stannite CuZn2InS4 (I-42m)
functional: HSE06+D3
cell volume per atom: 19.9 Å³ per atom

orthorhombic La<sub>3</sub>FeO<sub>6</sub> (Cmc2<sub>1</sub>, orthorhombic)
functional: r2SCANh
calculated smallest direct gap: 4.46 eV
bandgap calculated with spin–orbit coupling (SOC): 3.88 eV
volumetric mass density: 5.98 g/cm³
formation energy ΔE<sub>cp</sub> relative to the most competing phases: 4 meV per atom